DFT results

| Formula | Space group | Method | Calculated least direct gap [eV] | Density [g/cm³] | Energy above competing phases [meV/atom] |
|---|---|---|---|---|---|
| orthorhombic CaHfO₃ | Pnma, #62 | HSE06 | 6.15 | 6.96 | -34 |